| compound | case | theory | remark | lower end of the band's harmonic frequency range [1/cm] | highest harmonic normal-mode frequency within the band [1/cm] | vibrational wavenumber (harmonic, probing field normal to the surface) [1/cm] | harmonic IR band position for light polarized parallel to the surface [1/cm] |
|---|---|---|---|---|---|---|---|
| a-SiO2 (4.1 OH/nm²) | band of the Si-O stretch of OH bonded to Si (the higher in wavenumber of 2 such; 2 modes per cell) at the reacting site after the step O-H* + SiMe3(NMe2) → O-SiMe2(NMe2)* + CH4, 1.5 nm² surface cell | r2SCAN+rVV10 | such values missed their lab check in r2SCAN+rVV10; one small patch, and a learned potential made the glass; noisy force constants; the product may have lower forms | 983 | 1009 | 1005 | 983 |